DFT results

We ran r2SCAN meta-GGA on C₂KN₂Na [No. 15] (remark: doubtful: the cell and its end members may not have kept one structure) and found that its energy of mixing from NaCN and KCN in the Pmmn structure is -4.710 meV/atom.

We ran DFT-LDA on C₄KN₄Na₃ [No. 42] (remark: doubtful: it includes the strain energy of another functional's geometry) and found that its energy of mixing from NaCN and KCN in the Pmmn structure is 7.649 meV/atom.